Calculated properties

Ba3Ru2ZnO9 [P-3m1], Re substituting for Ru, 1 in 4 / r²SCAN (remark: doubtful: two programs disagree under PBEsol) / mean distance from the doped site to its 6 nearest neighbours: 1.920 Å
FeF2 [Pbcn], (010) surface, 11.5 Å film / BEEF-vdW (remark: not the ground state) / electron affinity: 5.3 eV
CaCo2P2 [P3221], Ru substituting for Co (site 2 of 2), 1 in 12 / GAM (remark: doubtful: it includes the strain energy of another functional's geometry) / substitution energy: -0.2 eV
Ti5Ru6Al [Immm], neutral H interstitial, 24-atom cell, from the pure elements / r2SCAN+SOC (remark: doubtful: it includes the strain energy of another functional's geometry) / formation energy: 0.2 eV
ordered Al<sub>0.125</sub>In<sub>0.625</sub>Ga<sub>0.25</sub>Te<sub>0.5</sub>Se<sub>0.5</sub> [Pm] / rev-vdW-DF2 / energy of mixing from In3GaTe2Se2 and Al3GaTe2Se2 in the R3m structure: -2.999 meV/atom
SrAg2InGa [Imm2], (010) surface, 4.5 Å film / HSE06 / theoretical band gap: 0.0 eV
Ir<sub>4</sub>LaGe<sub>6</sub>, (001)-oriented film, approximately 9 Å thick, indexed in the ordered unit cell, with Si on the outermost Ge sites / SG4 / density of states within about 0.2 eV of the Fermi level: 0.309 states/eV per atom
B<sub>2</sub>Si<sub>2</sub>Ge<sub>2</sub>AsP [P-4] / r²SCAN / density: 4.143 g/cm³ / mean distance to the nearest neighbour: 2.126 Å / lattice constant a: 5.106 Å / lattice constant c: 10.11 Å / mean distance from As to its 4 nearest neighbours: 2.405 Å / mean distance from P to its 4 nearest neighbours: 2.349 Å
WGeSi [I4mm], neutral Vac<sub>W</sub> (next to 5 Ge and 5 Si), 36-atom supercell, elemental reference states / HSE06 (remark: doubtful: it includes the strain energy of another functional's geometry) / formation energy: 3.1 eV
Na<sub>2</sub>CsAs [Pmmn], neutral Vac<sub>Cs</sub>, 32-atom simulation cell / LDA / theoretical gap between filled and empty levels: 0.000 eV / theoretical widest gap near the Fermi level: 0.235 eV
AlGaMgSe<sub>3</sub>Te [P1], neutral Ga<sub>Al</sub>, 35-atom supercell, elemental reference states / optB88-vdW (remark: doubtful: it includes the strain energy of another functional's geometry) / formation energy: 0.8 eV
CoAl7 [P2/m], Ge substituting for Al (site 2 of 5), 7.14% Ge / GGA-PBEsol / density of states within about 0.4 eV of the Fermi level: 0.444 states/eV per atom
In<sub>2</sub>Au<sub>2</sub>Mg<sub>3</sub>Ge<sub>2</sub> [Cm] / MACE-MPA-0 (machine-learned potential) / bulk modulus: 50 GPa
W<sub>2</sub>B<sub>3</sub> [Imm2] / MS-PBEl / density of states within about 0.2 eV of the Fermi level: 0.256 states/eV per atom
In4PAs3 [Pm], Se substituting for P, 1 in 4 / rev-vdW-DF2 / theoretical gap between filled and empty levels: 0.000 eV
LaRuFeP2 [I-4m2], Lu substituting for La, 1 in 5 / GGA-PBEsol / density of states within about 0.4 eV of the Fermi level: 0.540 states/eV per atom